First-principles data

crystal	case	functional	remark	result
OH/H-terminated Si₀.₅Ge₀.₅(100) (OH on Si and H on Ge of each dimer, alternating sides along the row)	surface Ge atom (bonded to H, Si and Ge, and to Mo of the adsorbate; 1.4 Å below the adsorbate-free surface's top heavy atom) beside reacted MoF6 (split into F5Mo (on Ge) and F (on Si)), coverage 0.82 per nm²	HSE06 ΔSCF on r2SCAN+rVV10 geometries	its lab check passed, but had no case like this; one random arrangement of the alloy; a 3p hole stands in for the 3d one; other products may be lower; less sure, as electrons probably drifted into a level that the hole pulls down	core-level Ge 3d5/2 binding energy (from the vacuum level of the adsorbate-free surface, calibrated to one measured line) 33.74 eV; core-level Ge 3d5/2 binding-energy shift (relative to the substrate's own line) 0.32 eV
adsorbate-free Ge(100) with buckled Ge-Ge dimers in a p(2×2) arrangement	surface Ge atom (bonded to 3 Ge, and to C of the adsorbate; 0.5 Å below the adsorbate-free surface's top heavy atom) beside the adsorbed product of the step MgCp2 → Mg(C5H5)* + C5H5*, coverage 0.78 per nm²	r2SCAN ΔSCF on r2SCAN+rVV10 geometries	its lab check passed, but had no case like this; a 3p hole stands in for the 3d one; the product may have lower forms	core-level Ge 3d5/2 binding energy (from the vacuum level of the adsorbate-free surface, calibrated to one measured line) 34.16 eV; core-level Ge 3d5/2 binding-energy shift (relative to the substrate's own line) 0.36 eV; initial-state part of the Ge 3d5/2 shift (relative to the substrate's own line) 0.33 eV; final-state (screening) part of the Ge 3d5/2 shift (relative to the substrate's own line) 0.03 eV